Simulation summary

Within HSE, Ca2Al2O5 (space group Ima2) is found to have a calculated band gap of 5.32 eV.

CuNiS2 (space group P3m1) was studied in r²SCAN+rVV10, where its density equals 5.08 g/cm³, its energy above competing phases equals 82 meV/atom, its cohesive energy equals 4.12 eV/atom and its states at Fermi level equals 0.55 per eV per atom.

Within Boltzmann equation in r²SCAN, Mg3ZnS4 (space group P-43m) is found to have a share of the lattice thermal conductivity that is tunnelling between modes at 300 K by the Boltzmann equation in r2SCAN of 1.53 %, a ratio of the best direction's lattice thermal conductivity to the worst's at 300 K by the Boltzmann equation in r2SCAN of 1.00, a lattice thermal conductivity in its worst direction at 300 K by the Boltzmann equation in r2SCAN of 17.73 W/(m K), a mean width of the phonons, as a share of their frequency, at 300 K by the Boltzmann equation in r2SCAN of 0.77 % and a mean lattice thermal conductivity in r2SCAN at 300 K of 17.7 W/(m K).

Within perturbation theory (r²SCAN), In2TeSe2 (space group I41md) is found to have an electronic permittivity, as AMSET was given it of 6.0.

Cu2CdSiTe2S2 (space group C2) was studied in HSE, where its calculated least direct gap equals 1.62 eV.

LuZnSn (space group P63/mmc) was studied in r²SCAN, where its formation energy equals -0.55 eV per atom.

ordered Hf0.75Zr0.25N (space group R-3m) was studied in r²SCAN, where its root-mean-square Fermi velocity equals 9.82 10⁵ m/s, its plasma frequency along a equals 8.18 eV, its plasma frequency along b equals 8.18 eV and its plasma frequency along c equals 7.62 eV.

Within harmonic phonons (r²SCAN+U, with PBEsol+U's Born charges), Ti2VO4 (space group C2/m) is found to have a lowest optical phonon at Γ (negative if imaginary) by r2SCAN+U of 191 cm⁻¹, a highest phonon at Γ without the LO shift by r2SCAN+U of 650 cm⁻¹, a lowest phonon among the waves that double the cell (negative if imaginary) by r2SCAN+U of 94 cm⁻¹, a most imaginary phonon (negative, or 0 if there is none) by r2SCAN+U of 0 cm⁻¹, a top of the phonon spectrum by r2SCAN+U of 756 cm⁻¹ and a mean phonon frequency by r2SCAN+U of 367 cm⁻¹.

Within r²SCAN+rVV10, Cu2HgSiTe3S (space group Cm) is found to have a density of 6.34 g/cm³, an energy above competing phases of 45 meV/atom and a cohesive energy of 3.25 eV/atom.

BaMg2Sn2 (space group P4/nmm) was studied in r²SCAN, where its formation energy equals -0.58 eV per atom.

Within r²SCAN, Ba2Ag3Hg2 (space group Cmcm) is found to have a shear modulus of 14 GPa and a Young's modulus of 37 GPa.

Mg2HgSe3 (space group Imm2) was studied in r²SCAN+rVV10, where its density equals 4.99 g/cm³, its energy above competing phases equals 33 meV/atom and its cohesive energy equals 3.11 eV/atom.

Within Boltzmann equation in the hybrid HSE06, with Fe's mass set to 300, FeGa3 (space group P42/mnm) (temperature: 300, mass of: Fe, mass: 300.0) is found to have a mean lattice thermal conductivity at 300 K by the Boltzmann equation in HSE06, with one element's mass changed of 5.61 W/(m K), a lattice thermal conductivity in its best direction at 300 K by the Boltzmann equation in HSE06, with one element's mass changed of 5.96 W/(m K), a lattice thermal conductivity in its worst direction at 300 K by the Boltzmann equation in HSE06, with one element's mass changed of 4.89 W/(m K), a ratio of the best direction's lattice thermal conductivity to the worst's at 300 K by the Boltzmann equation in HSE06, with one element's mass changed of 1.22, a mean lattice thermal conductivity with one isotope of each element at 300 K by the Boltzmann equation in HSE06, with one element's mass changed of 5.66 W/(m K) and a mean width of the phonons, as a share of their frequency, at 300 K by the Boltzmann equation in HSE06, with one element's mass changed of 1.30 %.

a B2 CoAl(210) slab (space group Pm-3m) was studied in r²SCAN, where its work function equals 4.33 eV.

Within r²SCAN, Sc3IrB7 (space group Cmcm) is found to have a volume of 10.2 Å³ per atom.

Within r²SCAN, MgRuSn2 (space group Cmcm) is found to have a density of 7.59 g/cm³, an energy above competing phases of 16 meV/atom, a cohesive energy of 3.82 eV/atom and a states at Fermi level of 0.24 per eV per atom.

a Ba3IrN3(0001) slab (space group P63/m) was studied in r²SCAN+rVV10, where its surface energy equals 0.64 J/m².

The (100) surface of W2O3I4 (space group C2/m) was studied in r²SCAN+D4, where its work function equals 5.06 eV.

beta-Li2TiO3 (space group C2/c) was studied in HSE, where its complexity factor of the holes in HSE06 equals 5.6, its hole mass in HSE06, in the lightest direction equals 1.09 mₑ, its hole mass in HSE06, in the heaviest direction equals 2.83 mₑ, its least vertical distance from the holes' band to the next, near its edge, in HSE06 equals 0.00 eV, its assured complexity factor of the holes in HSE06 equals 4.0 and its assured density-of-states mass of the holes in HSE06 equals 4.23 mₑ.

Within Boltzmann equation in r²SCAN, Ga3SiCN3 (space group Pm) is found to have a share of the lattice thermal conductivity that is tunnelling between modes at 300 K by the Boltzmann equation in r2SCAN of 0.00 %, a ratio of the best direction's lattice thermal conductivity to the worst's at 300 K by the Boltzmann equation in r2SCAN of 1.26, a lattice thermal conductivity in r2SCAN at 300 K in the worst direction of 121 W/(m K), a mean width of the phonons, as a share of their frequency, at 300 K by the Boltzmann equation in r2SCAN of 0.30 % and a mean lattice thermal conductivity at 300 K by the Boltzmann equation in r2SCAN of 133.44 W/(m K).

BaSe2S (space group P-421m) was studied in strained cells' levels (r²SCAN, without spin-orbit coupling), where its electrons' deformation potential equals 0.6 eV.

Na2PtS2 (space group Cmc21) was studied in HSE06+D3 (remark: with a line 85% as strong at 95 cm⁻¹), where its frequency of the strongest Raman line in HSE06 equals 380 cm⁻¹.

Within r²SCAN+DMFT at 600 K with a fixed double counting, L12 Fe3Ga (space group Pm-3m) is found to have a daylight transmittance of a metal's 10 nm film by DMFT of 24 %, a paramagnet's gap in DMFT's optics of 0.0 eV, a weight of the conductivity under 0.5 eV by DMFT, as a share of the bands' of 64 %, an absorption coefficient at 5000 nm by DMFT of 32.2 per μm, a reflectance at 5000 nm by DMFT of 86 % and a solar absorptance of a flat surface by DMFT of 37.1 %.

The (111) surface of Ca2Ga3Ge (space group Pmm2) was studied in r²SCAN, where its surface energy equals 0.83 J/m².

In experiments on B2O3 (P3121), the formation enthalpy is -1272.8 kJ/mol, or -2.6383 eV/atom (hexagonal, 298 K). alpha-B2O3 (space group P3121) was studied in r²SCAN, where its formation energy equals -2.54 eV per atom.

Within a fit to the RPA's screening (on r²SCAN's bands), zinc-blende GaP is found to have an inverse range of the screening of 1.24 Å⁻¹.

Within strained cells' stresses (r²SCAN), Na2ZnPtO4 (space group P2/c) (temperature: 600, bands: hse06, carriers: holes, doping: 19) is found to have a longitudinal modulus, as AMSET was given it of 206 GPa.

Ba2CuScO4 (space group P4/mmm) was studied in derived from AMSET without the carriers' screening of phonons (r²SCAN's bands fitted to HSE06's, with spin-orbit coupling), and from the phonons' Boltzmann equation (r²SCAN+U), where its peak figure of merit with electrons at 300 K for the calculated lattice equals 0.0148.

Within Boltzmann equation in r²SCAN+rVV10, Sc2GeSe (space group I41/amd) (temperature: 300) (remark: without scattering by electrons; metallic, and in good metals electrons carry most of the heat; the lattice part leaves out scattering by electrons, so may be too high) is found to have a mean lattice thermal conductivity in r2SCAN with dispersion forces at 300 K of 27.41 W/(m K), a lattice thermal conductivity in its worst direction at 300 K by the Boltzmann equation in r2SCAN of 20.82 W/(m K) and a ratio of the best direction's lattice thermal conductivity to the worst's at 300 K by the Boltzmann equation in r2SCAN of 1.47.

Within r²SCAN, Y5CSe4 (space group I4/m) is found to have a width of the clear window above the lowest plasmon of 0.00 eV, a width of the hyperbolic range of photon energy of 0.00 eV, a chroma C* of 17, a lightness L* of 45, a redness a* of 4 and a yellowness b* of -17.

Within Boltzmann equation in the hybrid HSE06, Cu3ZnV4O14 (space group P1) (temperature: 300) is found to have a mean width of the phonons, as a share of their frequency, at 300 K by the Boltzmann equation in HSE06 of 3.97 % and a share of the lattice thermal conductivity that is tunnelling between modes at 300 K by the Boltzmann equation in HSE06 of 33.29 %.

Within HSE, Ba5Bi3O (space group Fmmm) is found to have a calculated band gap of 0.38 eV.